{"formula": "a Ge dangling bond (backed by two Ge and one O) near the interface of GeO2 on Ge(001)", "case": "0.9 Å into the Ge from interface 1, total charge 0, reaction: Ge-H + H′2 → Ge-H′ + HH′", "xc": "r²SCAN+rVV10", "remark": "one path at one site in one model; an end point may not be fully relaxed; the path dips below its end; not checked against measurements", "final-state energy relative to the isolated neutral passivated site and gas-phase H2 [eV]": 0.06}
{"formula": "N3≡Ga• dangling bond near the Si3N4/GaN polar-face interfaces", "case": "0.6 Å into the GaN from interface 1, the Ga face, (0001), of GaN against Si3N4, total charge 0, reaction: Ga-H + H′2 → Ga-H′ + HH′", "xc": "r²SCAN", "remark": "one path at one site in one model; the H2 is bound to the site; the end is hardly a minimum; not checked against measurements", "final-state energy relative to the isolated neutral passivated site and gas-phase H2 [eV]": 1.53}